First-principles data

Q: What does PET-OMAD-S (machine-learned potential) give for BeCdSn2P4 in I-4?
A: The V/N is 22 Å³ per atom.